DFT results

a free-standing (-111) film of 5 cation layers cut from monoclinic (P21/c) Hf0.5Zr0.5O2, Hf and Zr in alternate planes, with 4 H2O taken up on each face per 44 Å² cell
functional: r2SCAN+rVV10
remark: not checked against measurements; some molecules are loosely bound and turn easily; sensitive to the arrangement of H
mean nearest-neighbor cation–anion distance in cation layer 1 from the face with higher E_vac: 2.143 Å
mean nearest-neighbor cation–anion distance in cation layer 2 from the face with higher E_vac: 2.134 Å
mean nearest-neighbor cation–anion distance in cation layer 3 from the face with higher E_vac: 2.134 Å
mean nearest-neighbor cation–anion distance in cation layer 4 from the face with higher E_vac: 2.134 Å
mean nearest-neighbor cation–anion distance in cation layer 5 from the face with higher E_vac: 2.143 Å

slab model of the tetragonal ZrO2 (112) surface (P42/nmc, free-standing, 8 cation layers), Miller indices referred to a 3.6 × 3.6 × 5.2 Å cell, NH substituted for O, 1 per 37 Å² surface cell on each side
functional: r2SCAN+rVV10
remark: not checked against measurements; it may have no barrier to the lower form; only metastable
layer-averaged bond length for cation layer 1 (layer 1 outermost, both faces averaged): 2.133 Å
layer-averaged bond length for cation layer 2 (layer 1 outermost, both faces averaged): 2.124 Å
layer-averaged bond length for cation layer 3 (layer 1 outermost, both faces averaged): 2.173 Å
layer-averaged bond length for cation layer 4 (layer 1 outermost, both faces averaged): 2.154 Å

a free-standing (111) film of 5 cation layers cut from cubic P-43m HfO2, at -6% biaxial strain, bare, held to its symmetry
functional: r2SCAN+rVV10
remark: not checked against measurements; keeps its phase only while its symmetry is held
avg. bond length (cation layer no. 1 from the +P surface): 2.127 Å
avg. bond length (cation layer no. 2 from the +P surface): 2.125 Å
avg. bond length (cation layer no. 3 from the +P surface): 2.127 Å
avg. bond length (cation layer no. 4 from the +P surface): 2.126 Å
avg. bond length (cation layer no. 5 from the +P surface): 2.142 Å